Calculated properties

intermetallic AgCuAl (#156) by EAM (force field) (remark: without LO-TO splitting) -> highest zone-center phonon frequency 260 cm⁻¹